{"formula": "ScCu2Si2", "sg": "I4/mmm", "xc": "r2SCAN meta-GGA", "B0 [GPa]": 132}
{"formula": "Y3IrO", "sg": "Cmcm", "xc": "r2SCAN meta-GGA", "B0 [GPa]": 103}
{"formula": "CoPt4", "sg": "I4/mmm", "xc": "r2SCAN meta-GGA", "B0 [GPa]": 254}
{"formula": "alpha-BaTi(PO4)2", "xc": "r2SCAN meta-GGA", "B0 [GPa]": 70}
{"formula": "K3SbO4", "sg": "P2/c", "xc": "r2SCAN meta-GGA", "B0 [GPa]": 56}
{"formula": "HfTi3N4", "sg": "R-3m", "xc": "r2SCAN meta-GGA", "B0 [GPa]": 283}
{"formula": "Ta2Fe3Ga", "sg": "P63/mmc", "xc": "r2SCAN meta-GGA", "B0 [GPa]": 188}
{"formula": "Zr2MoIn", "sg": "Fm-3m", "xc": "r2SCAN meta-GGA", "B0 [GPa]": 135}